{"compound": "antiparallel bilayer of WS2 on MoS2 in AbA AcA stacking", "system": "atomic planes listed from the bottom, A/B/C for anions, layers strained to share one in-plane unit cell", "method": "r2SCAN+rVV10", "remark": "not checked against measurements", "energy relative to AbA BaB stacking [meV per unit cell]": 67.36, "interlayer spacing between the facing atomic planes [Å]": 3.691, "electrostatic potential step (vacuum above minus below) [mV]": 13.7}
{"compound": "bare Ru(0001)", "system": "band of the bend of CH bonded to two C and Ru (mixed with the C-C stretch of CH bonded to two C and Ru; the highest in wavenumber of 7 such; one mode per cell) at the reacting site after the step aniline → NHPh* + H* (aniline dissociates at a bond to H), 1.0 nm² cell", "method": "PBEsol", "remark": "not checked against measurements; the product may have lower forms", "infrared intensity (per cell, field normal to the surface) [km/mol]": 0.2}
{"compound": "reaction NHCl2(g) → NHCl(g) + Cl(g)", "method": "r2SCAN-D4//ωB97X-D3(BJ)", "remark": "not checked against measurements", "bond dissociation energy at 0 K [eV]": 1.87}
{"compound": "gas-phase reaction cyclo[C(CH(CH3)2)CH2CH2C(CH3)CHCH] → cyclo[C(C(CH2)(CH3))CH2CH2C(CH3)CHCH] + H2", "method": "ωB97M-V//PBE0-D3(BJ)", "remark": "not checked against measurements", "reaction enthalpy at 298 K [kJ/mol]": 112.8}